DFT (PBEsol) predicts that Mg_i in zinc-blende InP in F-43m, cubic (q = +2) has a magnesium–phosphorus distance for the 4 closest phosphorus neighbors of 2.55 Å, a Mg–P bond-stretching force constant (4 nearest P neighbours) of 3.0 eV/Å², a magnesium–indium distance for the 6 closest indium neighbors of 3.11 Å and a Mg–In bond-stretching force constant (6 nearest In neighbours) of 1.7 eV/Å².